DFT results

crystal  symmetry  system  method  result
gamma-Cu3Sn  -  at 8 GPa  PBEsol  density of states within about 0.2 eV of the Fermi level 0.201 states/eV per atom; mean Fermi velocity 12.79 10⁵ m/s
N3Ti4  I4/mmm, No. 139  -  LAK  volume 11.1 Å³/atom
LaCdSbS  R-3m  -  MACE-MPA-0 (machine-learned potential)  lowest optical phonon at the zone centre (negative if imaginary) 28.41 cm⁻¹
GeHf3Si2Ti3  P-62m, No. 189  -  PBEsol  lowest optical phonon at the zone centre (negative if imaginary) 115.5 cm⁻¹